{"formula": "chalcopyrite CaGeN₂", "xc": "r2SCAN meta-GGA", "relative energy of the α-NaFeO₂-type phase [meV per atom]": 309}